According to r2SCAN, tetragonal Tc2TiBa3O9 (#123) has a net magnetic moment of 0.00 μB/atom.
At the PBE level, hexagonal PtLuSi (#189) shows a net magnetic moment of 0.00 μB/atom.